Compound	Case	Functional	Remark	lg(r_net / s⁻¹) per site, competing pathways excluded, T = 150 °C	lg(r_net / s⁻¹) per site, competing pathways excluded, T = 250 °C	lg(r_net / s⁻¹) per site, competing pathways excluded, T = 350 °C
non-crystalline HfO₂ with 6.7 surface OH groups per square nanometer	reaction O-H* + ZrCp(NMe2)3 → O-Zr(C5H5)(NMe2)2* + HNMe2 (ZrCp(NMe2)3 = (cyclopentadienyl)tris(dimethylamido)zirconium) at a full inhibitor layer of (dimethylamino)trimethylsilane (bound by SiMe3(NMe2) + H* → SiC3H9* + C2H7N; 2.5 per nm²), less one molecule per cell,, at a gas pressure of 10 Pa, in a 1.19 nm² simulation cell	transition-state theory on rev-vdW-DF2//r2SCAN+rVV10	not checked against measurements; a higher saddle may lie on the way; an unconfirmed saddle; one patch of a glass that a learned potential made; the separated products may be too high; with estimated vibrations	-4.8	-5.0	-5.2